First-principles data

r2SCAN+rVV10 run on AlP(110) (F-43m)/YF3(010) (Pnma) junction finished: interfacial work of separation = 0.76 J/m², closest atomic contact across the interface = 1.72 Å, interface dipole (ID) = 1.11 eV